Calculated properties

## C4H8O2 (No. 2)
HSE06 results
computed least direct gap: 7.04 eV
computed band gap with spin-orbit coupling: 7.02 eV